Computed values

compound, space group, system, experiment, method, remark, result
Al2 Re1, #164, -, -, RPBE, -, c44 34.69 GPa
CuCoNi2, R-3m, -, -, PET-OMat-S (machine-learned potential), -, c44 67.19 GPa; Hill-averaged Poisson ratio 0.304; v_L (polycrystal) 5.663 km/s; shear sound speed (polycrystalline) 3.004 km/s; Debye temperature from elastic constants 449.2 K
Ga2 In1 O6 Y1, #164, -, -, MACE-MPA-0 (machine-learned potential), -, c44 98.15 GPa; Hill-averaged Poisson ratio 0.312; v_L (polycrystal) 6.566 km/s; shear sound speed (polycrystalline) 3.429 km/s; Debye temperature from elastic constants 493.7 K
Bi1 Fe1 O2 S1, #99, -, -, MACE-MPA-0 (machine-learned potential), not the ground state, c44 23.25 GPa; Hill-averaged Poisson ratio 0.347; v_L (polycrystal) 5.041 km/s; shear sound speed (polycrystalline) 2.442 km/s; Debye temperature from elastic constants 319.1 K
Co1 Cu2 Ni1, #99, -, -, PET-OMat-S (machine-learned potential), -, c44 99.00 GPa; Hill-averaged Poisson ratio 0.316; v_L (polycrystal) 5.371 km/s; shear sound speed (polycrystalline) 2.783 km/s; Debye temperature from elastic constants 413.4 K
rock salt zirconium nitride, -, -, C44 138 GPa (rock salt), PBE, -, c44 116.7 GPa
Bi1 Sb1 Se3, #160, -, -, PET-MAD-S 1.6+D3(BJ) (machine-learned potential), -, c44 21.97 GPa
gold, -, -, "C44 41.95 GPa (fcc, single crystal, 300 K)", PBEsol, -, c44 35.71 GPa
Au2 Cu1 Sn3, #193, -, -, PET-MAD-S 1.6 (machine-learned potential), -, c44 22.13 GPa
Al1 As1 B1 Bi1, #156, -, -, SevenNet-l3i5 (machine-learned potential), -, c44 20.98 GPa; Hill-averaged Poisson ratio 0.277; v_L (polycrystal) 3.852 km/s; shear sound speed (polycrystalline) 2.139 km/s; Debye temperature from elastic constants 250.5 K
Ga4 Mg1 O8 Zn1, #216, -, -, PBE, -, c44 106.4 GPa; Hill-averaged Poisson ratio 0.300; v_L (polycrystal) 6.999 km/s; shear sound speed (polycrystalline) 3.739 km/s; Debye temperature from elastic constants 562.3 K
Al2 Ga1 O6 Sc1, #146, R3 order with 50% unlike pairs, -, SevenNet-l3i5 (machine-learned potential), -, c44 89.74 GPa; max. Γ phonon freq. (computed cell) 728.1 cm^-1; energy per atom referenced to the R3-ordered phase with 100% unlike pairs 4.247 meV per atom; Hill-averaged Poisson ratio 0.292; v_L (polycrystal) 8.602 km/s; shear sound speed (polycrystalline) 4.659 km/s
Li4 O4 V1, #82, -, -, PET-OMat-S (machine-learned potential), -, c44 29.59 GPa; Hill-averaged Poisson ratio 0.337; v_L (polycrystal) 6.373 km/s; shear sound speed (polycrystalline) 3.162 km/s; Debye temperature from elastic constants 451.3 K
ordered MnSe0.5Te0.5, #156, -, -, PET-OMat-S (machine-learned potential), not the ground state, c44 10.72 GPa; Hill-averaged Poisson ratio 0.353; v_L (polycrystal) 3.344 km/s; shear sound speed (polycrystalline) 1.593 km/s; Debye temperature from elastic constants 173.7 K
WGeSi, I4mm, -, -, PET-MAD-S 1.6 (machine-learned potential), -, c44 153.5 GPa; Hill-averaged Poisson ratio 0.182; v_L (polycrystal) 5.933 km/s; shear sound speed (polycrystalline) 3.700 km/s; Debye temperature from elastic constants 501.5 K
Nb2 Si5 Ta2 W1, #166, -, -, PET-OMat-S (machine-learned potential), -, c44 95.99 GPa; Hill-averaged Poisson ratio 0.356; v_L (polycrystal) 5.036 km/s; shear sound speed (polycrystalline) 2.380 km/s; Debye temperature from elastic constants 310.6 K